Relaxed structures from a DFT study of W on C's site at the Lomer edge dislocation in C (Fd-3m)

They can include metastable forms and reference structures, such as a clean host or a free molecule. Learned potentials proposed many of the starting structures, and made any amorphous part.

The defect in the dipole's cell (C559W, net moment 2 μB), relaxed in r2SCAN:
560
Lattice="12.608 -12.6352 -1.2587 12.6073 12.6352 1.2585 0 0 10.0687" pbc="T T T"
C 12.618 -11.266 0.001
C 13.985 -10.378 0
C 11.483 -10.322 0.006
C 12.91 -7.663 0
C 15.444 -7.692 0
C 7.975 -7.567 0
C 10.436 -7.628 0
C 11.686 -6.756 0
C 14.189 -6.77 0
C 16.747 -6.792 0.001
C 6.722 -6.734 0
C 9.223 -6.739 0
C 5.482 -4.231 0
C 7.961 -4.231 -0.001
C 10.394 -4.132 0
C 12.857 -4.069 0
C 15.401 -4.032 0
C 18.004 -4.024 0.026
C 20.656 -4.024 0.026
C 6.722 -3.434 0
C 4.313 -3.304 0
C 9.131 -3.304 -0.001
C 11.55 -3.189 0
C 14.047 -3.145 0
C 16.624 -3.081 0.002
C 22.034 -3.081 0.002
C 5.923 -0.849 -0.001
C 7.52 -0.849 -0.001
C 0.997 -0.467 0
C 3.502 -0.545 0
C 9.942 -0.545 0
C 12.447 -0.467 0
C 14.963 -0.408 0.005
C 23.696 -0.407 0.004
C 17.474 -0.234 0.014
C 21.185 -0.233 0.014
C 19.329 -3.183 0.145
C 12.476 -12.155 1.259
C 14.068 -9.483 1.258
C 11.568 -9.434 1.26
C 12.871 -8.558 1.259
C 15.412 -8.604 1.259
C 10.402 -8.498 1.259
C 6.722 -5.899 1.258
C 9.222 -5.893 1.258
C 11.684 -5.874 1.258
C 14.186 -5.862 1.259
C 16.742 -5.87 1.268
C 19.33 -5.868 1.265
C 5.469 -5.066 1.258
C 7.974 -5.066 1.258
C 10.433 -5.002 1.258
C 12.903 -4.966 1.258
C 15.437 -4.948 1.26
C 18.011 -4.94 1.273
C 6.722 -2.626 1.258
C 4.379 -2.438 1.258
C 9.065 -2.438 1.258
C 11.459 -2.296 1.258
C 13.962 -2.25 1.259
C 16.553 -2.18 1.26
C 22.105 -2.18 1.26
C 19.329 -2.122 1.276
C 5.637 -1.676 1.258
C 7.806 -1.676 1.258
C 3.319 -1.433 1.258
C 10.124 -1.433 1.258
C 12.592 -1.357 1.259
C 15.114 -1.301 1.26
C 23.545 -1.301 1.26
C 17.704 -1.168 1.255
C 20.955 -1.168 1.255
C 5.17 1.187 1.258
C 8.274 1.187 1.258
C 2.539 1.312 1.258
C 10.904 1.312 1.258
C 13.433 1.369 1.26
C 15.893 1.46 1.267
C 22.766 1.46 1.267
C 18.24 1.68 1.259
C 20.418 1.68 1.259
C 6.721 2.07 1.258
C 3.976 2.183 1.258
C 9.467 2.183 1.258
C 12.066 2.257 1.259
C 14.568 2.313 1.264
C 16.976 2.446 1.26
C 21.683 2.446 1.26
C 19.329 2.628 1.259
C 5.425 4.896 1.259
C 8.018 4.896 1.259
C 10.607 4.944 1.259
C 13.141 4.972 1.258
C 15.615 5.007 1.259
C 18.076 5.069 1.259
C 6.722 5.833 1.26
C 9.304 5.844 1.26
C 11.862 5.865 1.258
C 14.365 5.879 1.258
C 16.828 5.896 1.258
C 15.657 8.503 1.258
C 10.65 8.603 1.259
C 13.194 8.566 1.259
C 14.501 9.446 1.258
C 12.004 9.491 1.259
C 12.615 -11.268 2.516
C 13.984 -10.379 2.516
C 11.478 -10.328 2.516
C 12.91 -7.663 2.517
C 15.443 -7.693 2.519
C 7.975 -7.566 2.517
C 10.436 -7.628 2.517
C 11.686 -6.756 2.517
C 14.188 -6.77 2.517
C 16.744 -6.793 2.52
C 6.722 -6.734 2.517
C 9.222 -6.739 2.517
C 5.482 -4.231 2.517
C 7.962 -4.231 2.517
C 10.395 -4.132 2.517
C 12.86 -4.069 2.517
C 15.403 -4.034 2.517
C 18.006 -3.981 2.522
C 20.653 -3.981 2.522
C 6.722 -3.433 2.517
C 4.311 -3.304 2.517
C 9.132 -3.304 2.517
C 11.552 -3.189 2.517
C 14.054 -3.146 2.517
C 16.636 -3.089 2.518
C 22.023 -3.089 2.518
C 19.329 -3.001 2.54
C 5.923 -0.849 2.517
C 7.52 -0.849 2.517
C 0.99 -0.469 2.517
C 3.499 -0.545 2.517
C 9.944 -0.545 2.517
C 12.454 -0.469 2.517
C 14.982 -0.417 2.518
C 23.676 -0.417 2.518
C 17.586 -0.306 2.518
C 21.072 -0.306 2.518
C 5.001 0.31 2.517
C 8.443 0.31 2.517
C 2.397 0.427 2.517
C 11.046 0.427 2.517
C 13.575 0.48 2.518
C 16.081 0.561 2.52
C 22.578 0.561 2.52
C 18.525 0.846 2.514
C 20.134 0.846 2.514
C 6.722 2.993 2.517
C 4.042 3.086 2.517
C 9.401 3.086 2.517
C 11.983 3.152 2.517
C 14.483 3.201 2.519
C 16.914 3.309 2.518
C 21.744 3.309 2.518
C 19.329 3.435 2.518
C 5.408 3.965 2.518
C 8.035 3.965 2.518
C 10.639 4.032 2.517
C 13.18 4.077 2.518
C 15.649 4.137 2.518
C 18.088 4.233 2.518
C 20.571 4.233 2.517
C 16.829 6.742 2.517
C 9.309 6.765 2.526
C 11.865 6.773 2.517
C 14.367 6.761 2.517
C 15.618 7.634 2.517
C 8.04 7.696 2.532
C 10.613 7.687 2.519
C 13.148 7.669 2.517
C 14.592 10.339 2.517
C 12.089 10.386 2.518
C 13.459 11.279 2.517
C 12.476 -12.155 3.774
C 14.067 -9.484 3.774
C 11.568 -9.434 3.773
C 12.87 -8.559 3.774
C 15.41 -8.606 3.775
C 10.402 -8.498 3.774
C 6.722 -5.899 3.775
C 9.222 -5.893 3.775
C 11.684 -5.874 3.775
C 14.186 -5.863 3.775
C 16.745 -5.861 3.775
C 19.33 -5.855 3.775
C 5.469 -5.066 3.775
C 7.974 -5.066 3.775
C 10.433 -5.002 3.775
C 12.903 -4.966 3.775
C 15.439 -4.948 3.775
C 18.026 -4.912 3.775
C 6.722 -2.626 3.775
C 4.378 -2.438 3.775
C 9.065 -2.438 3.775
C 11.462 -2.296 3.775
C 13.969 -2.251 3.775
C 16.57 -2.183 3.775
C 22.089 -2.184 3.775
C 19.33 -2.079 3.775
C 5.637 -1.676 3.775
C 7.806 -1.676 3.775
C 3.318 -1.433 3.775
C 10.125 -1.433 3.775
C 12.596 -1.357 3.775
C 15.126 -1.304 3.775
C 23.532 -1.304 3.775
C 17.757 -1.186 3.775
C 20.902 -1.186 3.775
C 5.169 1.187 3.775
C 8.274 1.187 3.775
C 2.538 1.311 3.775
C 10.906 1.311 3.775
C 13.437 1.367 3.775
C 15.908 1.444 3.775
C 22.75 1.444 3.775
C 18.241 1.674 3.775
C 20.417 1.674 3.775
C 6.721 2.07 3.775
C 3.976 2.182 3.775
C 9.467 2.182 3.775
C 12.067 2.256 3.775
C 14.573 2.308 3.775
C 16.98 2.441 3.775
C 21.679 2.441 3.775
C 19.329 2.623 3.775
C 5.425 4.896 3.777
C 8.019 4.896 3.777
C 10.609 4.942 3.777
C 13.141 4.973 3.775
C 15.615 5.007 3.775
C 18.076 5.069 3.775
C 6.722 5.836 3.778
C 9.307 5.842 3.779
C 11.863 5.865 3.776
C 14.365 5.879 3.775
C 16.829 5.896 3.775
C 15.655 8.503 3.775
C 10.648 8.601 3.776
C 13.191 8.566 3.776
C 14.498 9.446 3.775
C 11.997 9.489 3.776
C 12.618 -11.266 5.032
C 13.985 -10.379 5.033
C 11.483 -10.322 5.027
C 12.909 -7.663 5.033
C 15.442 -7.694 5.031
C 7.975 -7.567 5.033
C 10.436 -7.629 5.033
C 11.686 -6.756 5.033
C 14.187 -6.771 5.033
C 16.744 -6.794 5.03
C 6.722 -6.734 5.033
C 9.223 -6.739 5.033
C 5.482 -4.231 5.034
C 7.962 -4.231 5.034
C 10.395 -4.132 5.034
C 12.86 -4.069 5.033
C 15.403 -4.034 5.033
C 18.006 -3.981 5.028
C 20.653 -3.982 5.028
C 6.722 -3.434 5.034
C 4.311 -3.304 5.034
C 9.132 -3.304 5.034
C 11.552 -3.189 5.033
C 14.054 -3.146 5.033
C 16.636 -3.089 5.032
C 22.023 -3.089 5.032
C 19.33 -3.001 5.01
C 5.923 -0.849 5.034
C 7.52 -0.849 5.034
C 0.99 -0.469 5.033
C 3.499 -0.545 5.033
C 9.944 -0.545 5.034
C 12.454 -0.47 5.033
C 14.982 -0.417 5.032
C 23.676 -0.417 5.032
C 17.586 -0.306 5.032
C 21.072 -0.306 5.032
C 5.001 0.31 5.034
C 8.443 0.31 5.034
C 2.397 0.427 5.033
C 11.046 0.427 5.033
C 13.575 0.48 5.033
C 16.081 0.561 5.03
C 22.578 0.561 5.03
C 18.525 0.846 5.036
C 20.134 0.846 5.036
C 6.722 2.993 5.034
C 4.041 3.085 5.034
C 9.402 3.085 5.034
C 11.984 3.151 5.033
C 14.483 3.201 5.031
C 16.914 3.309 5.032
C 21.744 3.309 5.032
C 19.329 3.435 5.032
C 5.408 3.964 5.034
C 8.035 3.964 5.034
C 10.642 4.029 5.033
C 13.181 4.077 5.032
C 15.649 4.137 5.033
C 18.088 4.233 5.033
C 20.57 4.233 5.033
C 16.829 6.742 5.033
C 9.306 6.774 5.034
C 11.865 6.772 5.034
C 14.367 6.761 5.034
C 15.618 7.634 5.034
C 8.025 7.723 5.034
C 10.612 7.688 5.034
C 13.147 7.669 5.034
C 14.589 10.339 5.034
C 12.082 10.384 5.034
C 13.455 11.278 5.034
C 12.482 -12.154 6.29
C 14.068 -9.484 6.292
C 11.568 -9.434 6.291
C 12.87 -8.559 6.292
C 15.411 -8.604 6.292
C 10.403 -8.497 6.292
C 6.722 -5.9 6.292
C 9.222 -5.893 6.292
C 11.684 -5.874 6.292
C 14.185 -5.863 6.292
C 16.742 -5.871 6.283
C 19.33 -5.868 6.285
C 5.469 -5.066 6.292
C 7.974 -5.066 6.292
C 10.433 -5.002 6.292
C 12.903 -4.966 6.292
C 15.437 -4.949 6.29
C 18.011 -4.94 6.277
C 6.722 -2.626 6.292
C 4.379 -2.439 6.292
C 9.065 -2.439 6.292
C 11.459 -2.296 6.292
C 13.962 -2.25 6.291
C 16.553 -2.18 6.29
C 22.105 -2.18 6.29
C 19.33 -2.122 6.274
C 5.637 -1.676 6.292
C 7.806 -1.676 6.292
C 3.319 -1.433 6.292
C 10.124 -1.433 6.292
C 12.592 -1.357 6.291
C 15.114 -1.301 6.29
C 23.545 -1.301 6.29
C 17.704 -1.167 6.295
C 20.955 -1.168 6.295
C 5.169 1.187 6.292
C 8.274 1.187 6.292
C 2.539 1.311 6.292
C 10.905 1.311 6.292
C 13.433 1.369 6.29
C 15.893 1.46 6.283
C 22.766 1.46 6.283
C 18.24 1.68 6.291
C 20.418 1.68 6.291
C 6.721 2.069 6.292
C 3.976 2.182 6.292
C 9.467 2.182 6.292
C 12.066 2.257 6.292
C 14.569 2.313 6.286
C 16.976 2.446 6.29
C 21.683 2.446 6.29
C 19.329 2.628 6.291
C 5.424 4.896 6.29
C 8.019 4.896 6.29
C 10.609 4.942 6.29
C 13.142 4.972 6.292
C 15.615 5.007 6.291
C 18.076 5.068 6.291
C 6.722 5.836 6.289
C 9.307 5.842 6.289
C 11.864 5.864 6.292
C 14.365 5.879 6.292
C 16.828 5.896 6.292
C 15.655 8.503 6.292
C 10.648 8.601 6.291
C 13.191 8.566 6.292
C 14.498 9.446 6.292
C 11.997 9.489 6.292
C 19.329 -3.183 7.405
C 16.747 -6.792 7.549
C 12.857 -4.07 7.55
C 15.401 -4.033 7.55
C 18.004 -4.024 7.524
C 20.656 -4.024 7.524
C 16.624 -3.081 7.548
C 22.035 -3.081 7.548
C 12.447 -0.468 7.55
C 14.963 -0.407 7.546
C 23.696 -0.407 7.545
C 17.474 -0.234 7.536
C 21.185 -0.234 7.536
C 13.57 0.481 7.549
C 16.055 0.586 7.529
C 22.603 0.586 7.529
C 14.484 3.201 7.549
C 16.913 3.311 7.55
C 21.746 3.311 7.55
C 19.329 3.437 7.55
C 5.408 3.965 7.55
C 8.035 3.964 7.55
C 9.31 6.765 7.541
C 8.04 7.696 7.536
C 10.614 7.687 7.549
C 12.089 10.386 7.55
C 12.619 -11.266 7.551
C 13.985 -10.378 7.551
C 11.482 -10.324 7.551
C 12.91 -7.663 7.551
C 15.444 -7.692 7.55
C 7.975 -7.567 7.551
C 10.437 -7.628 7.551
C 11.686 -6.756 7.551
C 14.189 -6.77 7.551
C 6.722 -6.734 7.551
C 9.223 -6.739 7.551
C 5.482 -4.231 7.551
C 7.961 -4.231 7.551
C 10.394 -4.132 7.551
C 6.722 -3.434 7.551
C 4.313 -3.305 7.551
C 9.131 -3.305 7.551
C 11.549 -3.189 7.55
C 14.047 -3.145 7.55
C 5.923 -0.849 7.551
C 7.52 -0.849 7.551
C 0.997 -0.468 7.55
C 3.502 -0.545 7.551
C 9.942 -0.545 7.551
C 5.001 0.31 7.551
C 8.442 0.31 7.551
C 2.399 0.427 7.551
C 11.044 0.427 7.55
C 18.502 0.856 7.551
C 20.156 0.856 7.551
C 6.722 2.993 7.55
C 4.042 3.086 7.55
C 9.401 3.086 7.55
C 11.983 3.152 7.55
C 10.64 4.031 7.55
C 13.181 4.076 7.55
C 15.648 4.138 7.55
C 18.087 4.234 7.55
C 20.571 4.234 7.55
C 16.829 6.742 7.55
C 11.866 6.772 7.55
C 14.367 6.761 7.55
C 15.618 7.633 7.55
C 13.148 7.669 7.55
C 14.592 10.339 7.55
C 13.459 11.279 7.55
C 12.482 -12.154 8.811
C 14.069 -9.483 8.81
C 11.568 -9.434 8.811
C 12.871 -8.558 8.81
C 15.412 -8.603 8.81
C 10.403 -8.497 8.81
C 6.722 -5.9 8.81
C 9.222 -5.893 8.81
C 11.684 -5.874 8.81
C 14.187 -5.862 8.809
C 16.748 -5.864 8.809
C 19.33 -5.867 8.809
C 5.469 -5.066 8.81
C 7.974 -5.066 8.81
C 10.433 -5.002 8.81
C 12.903 -4.966 8.809
C 15.44 -4.946 8.809
C 18.028 -4.933 8.809
C 6.722 -2.626 8.809
C 4.38 -2.439 8.809
C 9.063 -2.439 8.809
C 11.453 -2.296 8.809
C 13.941 -2.246 8.809
C 16.493 -2.156 8.809
C 22.166 -2.156 8.809
W 19.33 -1.839 8.809
C 5.638 -1.676 8.809
C 7.806 -1.676 8.809
C 3.322 -1.433 8.81
C 10.121 -1.433 8.809
C 12.583 -1.357 8.809
C 15.084 -1.302 8.809
C 23.575 -1.302 8.809
C 17.502 -1.027 8.809
C 21.157 -1.026 8.809
C 5.17 1.187 8.809
C 8.274 1.187 8.809
C 2.54 1.312 8.809
C 10.904 1.312 8.809
C 13.433 1.369 8.809
C 15.894 1.46 8.809
C 22.765 1.46 8.809
C 18.239 1.684 8.809
C 20.419 1.684 8.809
C 6.721 2.07 8.809
C 3.976 2.183 8.809
C 9.467 2.183 8.809
C 12.066 2.257 8.809
C 14.569 2.312 8.809
C 16.974 2.448 8.809
C 21.684 2.448 8.809
C 19.329 2.63 8.809
C 5.425 4.896 8.808
C 8.018 4.896 8.808
C 10.607 4.943 8.809
C 13.141 4.972 8.809
C 15.614 5.007 8.809
C 18.076 5.069 8.809
C 6.722 5.833 8.807
C 9.304 5.844 8.807
C 11.862 5.865 8.809
C 14.365 5.879 8.809
C 16.828 5.896 8.809
C 15.657 8.503 8.809
C 10.65 8.603 8.808
C 13.194 8.566 8.809
C 14.501 9.446 8.809
C 12.004 9.491 8.809
C 5.001 0.31 10.068
C 8.442 0.31 10.068
C 2.399 0.427 10.069
C 11.044 0.427 10.069
C 13.569 0.481 10.07
C 16.055 0.586 10.09
C 22.603 0.586 10.09
C 18.502 0.856 10.067
C 20.156 0.856 10.067
C 6.722 2.993 10.068
C 4.042 3.087 10.068
C 9.401 3.086 10.068
C 11.983 3.152 10.068
C 14.483 3.201 10.07
C 16.913 3.311 10.069
C 21.746 3.311 10.069
C 19.329 3.437 10.069
C 5.408 3.965 10.068
C 8.035 3.965 10.068
C 10.639 4.032 10.068
C 13.18 4.077 10.069
C 15.648 4.138 10.069
C 18.087 4.234 10.069
C 20.571 4.234 10.069
C 16.829 6.742 10.068
C 9.303 6.771 10.068
C 11.864 6.773 10.068
C 14.367 6.761 10.068
C 15.618 7.634 10.068
C 8.024 7.702 10.068
C 10.611 7.689 10.068
C 13.148 7.67 10.068
C 14.597 10.34 10.068
C 12.11 10.389 10.068
C 13.467 11.279 10.068
